{"compound": "a single Cu adatom on two layers of pseudomorphic Zn on Cu(111)", "method": "PBEsol", "remark": "the same calculation in r2SCAN+rVV10 missed its lab check on metal adatoms; the adatom is metastable, as it's lower once it enters or rearranges the surface; the added element's arrangement is assumed", "adatom adsorption energy, E_ads = E(slab+atom) − E(slab) − E(atom) [eV]": -2.438}
{"compound": "lone Ru adatom on a double pseudomorphic Pt layer supported on Ru(0001)", "method": "RPBE", "remark": "the same calculation in r2SCAN+rVV10 missed its lab check on metal adatoms; the adatom is metastable, as it's lower once it enters or rearranges the surface; the added element's arrangement is assumed", "adatom adsorption energy, E_ads = E(slab+atom) − E(slab) − E(atom) [eV]": -3.796}